Calculated properties

r2SCAN+U predicts that orthorhombic Mn3SiO8 (Immm, #71) has a B0 of 263 GPa.
r²SCAN gives rhombohedral AgTaO3 (R-3c, #167) a B0 of 183 GPa.